Simulation summary

1. Bi2Sr3Se6 [R-3m, No. 166], uniaxial strain ∥ [1-100]: -1.5%: vdW-DF-cx computed smallest direct gap 0.697 eV
2. half-Heusler NbIrGe [F-43m]: AK13 birefringence (extraordinary less ordinary index) 0.000
3. anti-ThCr2Si2-type BiEr2O2: AM05+U density of states within about 0.2 eV of the Fermi level 1.914 states/eV per atom, spin polarisation near the Fermi level -89.99 %, largest spin moment on one atom 2.682 μB
4. selenium disulfide (SeS2) [C2, No. 5], uniaxial strain ∥ [010]: +1.5%, transverse dimensions constant: rev-vdW-DF2 (remark: doubtful: it relaxed to a cell whose proportions differ from the given one's by over 8%) energy relative to the unstrained cell 0.276 meV/atom, uniaxial stress, positive in tension 0.282 GPa
5. ZnY2ScN [P4/mmm]: PET-OMAD-S (machine-learned potential) bulk modulus 91 GPa
6. Cu3Zn [Fm-3m, No. 225]: MACE-MPA-0 (machine-learned potential) (remark: without LO-TO splitting) top optical phonon 210 cm⁻¹
7. Ba2SrIn4O9 [R32]: r2SCAN density 6.603 g/cm³, mean distance to the nearest neighbour 2.242 Å, lattice constant a 5.872 Å, lattice constant c 24.39 Å, mean distance from Sr to its 3 nearest neighbours 2.481 Å
8. NiTiGe [P-62m, No. 189], keeping the TiPdGe lattice: r2SCAN+rVV10 density of states within about 0.2 eV of the Fermi level 0.615 states/eV per atom
9. Mg3SrO4 [Cmmm]: optPBE-vdW volume 11.7 Å³ per atom
10. GaSbO3 [R3m, No. 160], under an applied pressure of 1.5 GPa: r2SCAN lattice constant a 5.546 Å, lattice constant c 7.009 Å, density 6.390 g/cm³, mean distance to the nearest neighbour 1.919 Å, mean distance from the Ga site to its 6 nearest neighbours 2.014 Å
11. Hf2Pt2ZnHg [P-1]: r2SCAN+SOC (remark: doubtful: it includes the strain energy of another functional's geometry) energy of mixing from HfPtZn and HfPtHg in the Cmcm structure -19.01 meV/atom
12. WLaN2 [P4/mmm, No. 123]: PET-OMat-S (machine-learned potential) bulk modulus 169 GPa
13. PtHfS4 [P-3m1, No. 164]: RPA@r2SCAN energy of formation -1.14 eV per atom
14. lithium fluoride (LiF): HSEsol computed band gap 11.44 eV [expt.: band gap 13.7 eV (single crystal, optical absorption)]
15. PbIr2Sc [Fm-3m, No. 225]: rMS-RPBEl net moment 0.20 μB per atom
16. thortveitite (scandium disilicate): PET-OMAD-S (machine-learned potential) bulk modulus 164 GPa